Computed values

compound; symmetry; case; functional; remark; E_surf [J m-2]; observed
SiO2; Cc; (010) surface, 13.2 Å film; DFT (PBE); -; 1.74; SiO2 (phase not stated): mean surface energy 0.307 J/m² (silica)
HfTiC2; R-3m; (11-20) surface, 9.6 Å film; DFT (PBE); -; 3.45; -
(0001) nickel disilicide surface; P-3m1; 5.3-Å-thick slab; revPBE; doubtful: it includes the strain energy of another functional's geometry; 1.41; -
(110) α-copper indium selenide surface; -; 8.2-Å-thick slab; DFT (PBE); doubtful: it includes the strain energy of another functional's geometry; 0.31; -